Calculated properties

Task: estimate the r2SCAN meta-GGA result for Mg2TiRh5B2 (P4/mbm).
Answer: lightness in the CIE L*a*b* color space 75, a* value -2, CIELAB b* -3 and C*ab 4

Q: What does r2SCAN meta-GGA give for VCoIrZn (F-43m)?
A: The lightness in the CIE L*a*b* color space is 83, the a* value is -2, the CIELAB b* is 3 and the C*ab is 4.

Q: What does r2SCAN meta-GGA give for BaMg2AgAu4 (R-3m)?
A: The lightness in the CIE L*a*b* color space is 87, the a* value is -1, the CIELAB b* is 1 and the C*ab is 1.

Task: estimate the r2SCAN meta-GGA result for MgNi2Al3 (P4/mmm).
Answer: lightness in the CIE L*a*b* color space 79, a* value 0.00, CIELAB b* 2 and C*ab 2

Q: What does r2SCAN meta-GGA give for La2AgIn (Pmm2)?
A: The lightness in the CIE L*a*b* color space is 80, the a* value is 0.00, the CIELAB b* is 6 and the C*ab is 6.

Task: estimate the r2SCAN meta-GGA result for CrNiPd2 (P4/mmm).
Answer: lightness in the CIE L*a*b* color space 80, a* value 1, CIELAB b* 2 and C*ab 3

Task: estimate the r2SCAN meta-GGA result for BaAgZn2 (R3m).
Answer: lightness in the CIE L*a*b* color space 85, a* value -7, CIELAB b* 27 and C*ab 28

Task: estimate the r2SCAN meta-GGA result for BaCa2Pt7B2 (R-3m).
Answer: lightness in the CIE L*a*b* color space 79, a* value 1, CIELAB b* 7 and C*ab 7